- PtSe<sub>2</sub>(0001)/Li<sub>2</sub>Se(111) interface: r2SCAN+rVV10 shortest film–substrate distance 2.70 Å, interface dipole potential 0.519 eV
- junction between La<sub>0.5</sub>Bi<sub>0.5</sub>ScO<sub>3</sub> and NaTa<sub>0.5</sub>Sb<sub>0.5</sub>O<sub>3</sub> (substrate: GdScO<sub>3</sub>(001)): a dielectric-dependent hybrid + SOC ΔE<sub>v</sub> (La<sub>0.5</sub>Bi<sub>0.5</sub>ScO<sub>3</sub> relative to NaTa<sub>0.5</sub>Sb<sub>0.5</sub>O<sub>3</sub>) 1.27 eV, computed energy gap of La<sub>0.5</sub>Bi<sub>0.5</sub>ScO<sub>3</sub> 3.79 eV, computed energy gap of NaTa<sub>0.5</sub>Sb<sub>0.5</sub>O<sub>3</sub> 4.88 eV